copper tantalum selenide (Cu<sub>3</sub>TaSe<sub>4</sub>) (P-43m) by PET-OMAD-S (machine-learned potential) => atomic volume 21.9 Å³ per atom